DFT results

At the r2SCAN+rVV10 level, Sb<sub>2</sub>S<sub>3</sub> [C2] shows a calculated electronic band gap of 1.1 eV. In experiments on Sb2S3 (Pnma), the band gap is 1.7 eV (0 K).